Calculated properties

compound  symmetry  theory  lowest direct band-to-band transition energy minus band gap in DD-r2SCANH [eV]
ZnWO4  P2/c  DD-r²SCANH with spin-orbit coupling  0.04
CdP2H  P21/c  DD-r²SCANH with spin-orbit coupling  0.21